{"formula": "a 4-layer stack of WS2 in AbA BcB AbA BcB stacking", "case": "sites lettered from the bottom, anions in capitals, doped by two symmetric gates, carriers at 300 K, atoms held fixed", "xc": "r2SCAN+rVV10", "remark": "not checked against measurements", "carrier fraction in layer 3 (counted from the bottom) at 1×10¹³ cm⁻² hole doping": 0.35, "carrier fraction in layer 4 (counted from the bottom) at 1×10¹³ cm⁻² hole doping": 0.13, "carrier fraction in layer 1 (counted from the bottom) at 0.3×10¹³ cm⁻² hole doping": 0.11, "carrier fraction in layer 2 (counted from the bottom) at 0.3×10¹³ cm⁻² hole doping": 0.42, "carrier fraction in layer 3 (counted from the bottom) at 0.3×10¹³ cm⁻² hole doping": 0.36, "carrier fraction in layer 4 (counted from the bottom) at 0.3×10¹³ cm⁻² hole doping": 0.11}